Calculated properties

When Be-doped GaAs (F-43m, 3.4×10²⁰ cm⁻³, 1.56% of Ga sites substituted) (periodic neutral impurities, r2SCAN lattice of the undoped host, spin-orbit coupling neglected) is calculated with r2SCAN meta-GGA (remark: not checked against measurements), the ratio of free-hole concentration to dopant concentration is 1.

When Si-doped GaAs (F-43m, 6.9×10²⁰ cm⁻³, 3.12% of As sites substituted) (periodic neutral impurities, r2SCAN lattice of the undoped host, spin-orbit coupling neglected) is calculated with r2SCAN meta-GGA (remark: not checked against measurements), the ratio of free-hole concentration to dopant concentration is 1.

We ran LAK on r2SCAN geometries on Si3Ge (P-4m2) with In on 2.08% of the Si sites (7.5×10²⁰ cm⁻³) (ordered alloy, periodic array of neutral dopants, site beside 2 Si and 2 Ge, at the undoped r2SCAN lattice, site symmetry mm2, no spin-orbit coupling) (remark: not checked against measurements; another form is close in energy, and other methods may prefer it) and found that its ratio of free-hole concentration to dopant concentration is 1.

We ran HSE06 on r2SCAN+rVV10 geometries on 2H-MoSe2 (P63/mmc) with Ta on 12.5% of the Mo sites (2.0×10²¹ cm⁻³) (bulk layered crystal, periodic array of neutral dopants, at the undoped r2SCAN+rVV10 lattice, no spin-orbit coupling) (remark: not checked against measurements) and found that its ratio of free-hole concentration to dopant concentration is 1 and its calculated band gap of the pristine host is 1.388 eV.

When InP (F-43m) with Be on 3.7% of the In sites (7.3×10²⁰ cm⁻³) (periodic array of neutral dopants, at the undoped r2SCAN+rVV10 lattice, no spin-orbit coupling) is calculated with LAK on r2SCAN geometries (remark: not checked against measurements), the ratio of free-hole concentration to dopant concentration is 1.

We ran r2SCAN on r2SCAN+rVV10 geometries on MoS2 (2H polytype, P63/mmc) containing 3.7×10²⁰ V atoms per cm³ on 2% of its Mo lattice sites (ordered uncharged dopants in a bulk layered crystal, r2SCAN+rVV10-optimized lattice of the undoped material, spin-orbit effects ignored) (remark: not checked against measurements) and found that its ratio of free-hole concentration to dopant concentration is 1.

We ran r2SCAN on r2SCAN+rVV10 geometries on MoS2 (2H polytype, P63/mmc) containing 7.7×10²⁰ P atoms per cm³ on 2.08% of its S lattice sites (ordered uncharged dopants in a bulk layered crystal, r2SCAN+rVV10-optimized lattice of the undoped material, spin-orbit effects ignored) (remark: not checked against measurements) and found that its ratio of free-hole concentration to dopant concentration is 1.

When P63mc 4H-SiC with 6.25% B occupancy of the Si sublattice (3.0×10²¹ cm⁻³) (neutral dopant in a periodic supercell, hexagonal site with 4 C neighbors, undoped r2SCAN lattice parameters, 3m site symmetry, without SOC) is calculated with LAK on r2SCAN geometries (remark: not checked against measurements; another form is close in energy, and other methods may prefer it), the ratio of free-hole concentration to dopant concentration is 1.

We ran r2SCAN meta-GGA on Al-doped SiGe (F-43m, 8.7×10²⁰ cm⁻³, 3.7% of Si sites substituted) (ordered-alloy model without spin-orbit coupling, periodic arrangement of neutral dopant atoms, undoped bulk r2SCAN cell dimensions) (remark: not checked against measurements) and found that its ratio of free-hole concentration to dopant concentration is 1.

We ran TASK on r2SCAN geometries on GaN (P63mc) with Be on 6.25% of the Ga sites (2.7×10²¹ cm⁻³) (periodic array of neutral dopants, at the undoped r2SCAN lattice, no spin-orbit coupling) (remark: not checked against measurements) and found that its ratio of free-hole concentration to dopant concentration is 1.

When Si3Ge (P-4m2) with Al on 0.694% of the Si sites (2.5×10²⁰ cm⁻³) (ordered alloy, periodic array of neutral dopants, site beside 2 Si and 2 Ge, at the undoped r2SCAN lattice, site symmetry mm2, no spin-orbit coupling) is calculated with TASK on r2SCAN geometries (remark: not checked against measurements; another form is close in energy, and other methods may prefer it), the ratio of free-hole concentration to dopant concentration is 1.

We ran TASK on r2SCAN+rVV10 geometries on WS2 (2H polytype, P63/mmc) containing 3.7×10²⁰ Ta atoms per cm³ on 2% of its W lattice sites (ordered uncharged dopants in a bulk layered crystal, r2SCAN+rVV10-optimized lattice of the undoped material, spin-orbit effects ignored) (remark: not checked against measurements) and found that its ratio of free-hole concentration to dopant concentration is 1.

When Fd-3m Si with [In_Si] = 1.5×10²¹ cm⁻³ (3.12% of lattice sites) (periodic neutral impurities, r2SCAN lattice of the undoped host, spin-orbit coupling neglected) is calculated with r2SCAN meta-GGA (remark: not checked against measurements), the ratio of free-hole concentration to dopant concentration is 1.

When B-doped SiGe (F-43m, 8.7×10²⁰ cm⁻³, 3.7% of Ge sites substituted) (ordered-alloy model without spin-orbit coupling, periodic arrangement of neutral dopant atoms, undoped bulk r2SCAN cell dimensions) is calculated with LAK on r2SCAN geometries (remark: not checked against measurements), the ratio of free-hole concentration to dopant concentration is 1.

When WSe2 (2H polytype, P63/mmc) containing 3.2×10²⁰ V atoms per cm³ on 2% of its W lattice sites (ordered uncharged dopants in a bulk layered crystal, r2SCAN+rVV10-optimized lattice of the undoped material, spin-orbit effects ignored) is calculated with r2SCAN on r2SCAN+rVV10 geometries (remark: not checked against measurements), the ratio of free-hole concentration to dopant concentration is 1.

When gallium-doped Si3Ge (P-4m2) containing 2.5×10²⁰ cm⁻³ of substitutional Ga_Ge (2.08% of that sublattice) (ordered-alloy model without spin-orbit coupling, periodic arrangement of neutral dopant atoms, undoped bulk r2SCAN cell dimensions) is calculated with LAK on r2SCAN geometries (remark: not checked against measurements), the ratio of free-hole concentration to dopant concentration is 1.

When diamond:B (Fd-3m host, 1.56% B occupancy of the C sites, 2.8×10²¹ dopants per cm³) (periodic neutral impurities, r2SCAN lattice of the undoped host, spin-orbit coupling neglected) is calculated with r2SCAN meta-GGA (remark: not checked against measurements), the ratio of free-hole concentration to dopant concentration is 1.

We ran TASK on r2SCAN geometries on boron-doped Si3Ge (P-4m2) containing 2.5×10²⁰ cm⁻³ of substitutional B_Ge (2.08% of that sublattice) (ordered-alloy model without spin-orbit coupling, periodic arrangement of neutral dopant atoms, undoped bulk r2SCAN cell dimensions) (remark: not checked against measurements) and found that its ratio of free-hole concentration to dopant concentration is 1.

We ran TASK on r2SCAN+rVV10 geometries on 2H-MoSe2 (P63/mmc) with V on 2% of the Mo sites (3.2×10²⁰ cm⁻³) (bulk layered crystal, periodic array of neutral dopants, at the undoped r2SCAN+rVV10 lattice, no spin-orbit coupling) (remark: not checked against measurements) and found that its ratio of free-hole concentration to dopant concentration is 1.

When P63mc 4H-SiC with 2.08% In occupancy of the Si sublattice (1.0×10²¹ cm⁻³) (neutral dopant in a periodic supercell, hexagonal site with 4 C neighbors, undoped r2SCAN lattice parameters, 3m site symmetry, without SOC) is calculated with LAK on r2SCAN geometries (remark: not checked against measurements; another form is close in energy, and other methods may prefer it; one dopant per cell can't show mixed charge states), the ratio of free-hole concentration to dopant concentration is 1.

When InAs (F-43m) with Zn on 1.56% of the In sites (2.8×10²⁰ cm⁻³) (periodic array of neutral dopants, at the undoped r2SCAN+rVV10 lattice, no spin-orbit coupling) is calculated with TASK on r2SCAN geometries (remark: not checked against measurements), the ratio of free-hole concentration to dopant concentration is 1.

When 3C-SiC (F-43m) with Al on 6.25% of the Si sites (3.0×10²¹ cm⁻³) (periodic array of neutral dopants, at the undoped r2SCAN lattice, no spin-orbit coupling) is calculated with HSE06 on r2SCAN geometries (remark: not checked against measurements), the ratio of free-hole concentration to dopant concentration is 1 and the calculated band gap of the pristine host is 2.223 eV.

When 3C-SiC:Al (F-43m, [Al] = 1.8×10²¹ cm⁻³, 3.7% of Si sites) (periodic neutral impurities, r2SCAN lattice of the undoped host, spin-orbit coupling neglected) is calculated with HSE06 on r2SCAN geometries (remark: not checked against measurements), the ratio of free-hole concentration to dopant concentration is 1 and the calculated band gap of the pristine host is 2.224 eV.

We ran TASK on r2SCAN+rVV10 geometries on 2H-MoSe2 (P63/mmc) with 6.25% of the Se atoms replaced by As (2.0×10²¹ cm⁻³) (ordered uncharged dopants in a bulk layered crystal, r2SCAN+rVV10-optimized lattice of the undoped material, spin-orbit effects ignored) (remark: not checked against measurements) and found that its ratio of free-hole concentration to dopant concentration is 1.